Hf$_{2}$CN in Pnnm, No. 58
functional: r²SCAN
phonon-limited resistivity at 300 K: 33.9 μΩ cm

Ga$_{7}$N$_{3}$Sb$_{2}$As$_{2}$ in P1, No. 1
functional: optB88-vdW
density of states within about 0.4 eV of the Fermi level: 0.132 states/eV per atom

Zr$_{4}$TiVN$_{6}$ in P3m1, No. 156
functional: HSE06
density of states within about 0.4 eV of the Fermi level: 0.353 states/eV per atom

Ir$_{4}$Cu$_{3}$ in R3, No. 146
functional: HSE12
remark: without LO-TO splitting
top optical phonon: 229 cm-1

ZrRu$_{2}$Si in Fm$\bar{3}$m, No. 225, uniaxial [001] strain of -3%
functional: PBEsol+DMFT
largest lasting moment of a d shell in the paramagnet: 0.000 μB
largest instantaneous moment of a d shell: 1.433 μB

Pd$_{2}$AuAl in P4/mmm, No. 123
functional: LDA
density of states within about 0.2 eV of the Fermi level: 0.294 states/eV per atom
mean Fermi velocity: 8.149 10⁵ m/s
shear modulus (Hill average): 55.80 GPa
Young's modulus (Hill average): 152.9 GPa
elastic constant C11: 252.4 GPa
elastic constant C12: 155.4 GPa

TiNbCoSi$_{2}$ in I$\bar{4}$m2, No. 119, under 5 GPa pressure
functional: r²SCAN
computed band gap: 0.00 eV

Zr2TiSSe5 in Cm
functional: BEEF-vdW
volume: 26.2 Å³/atom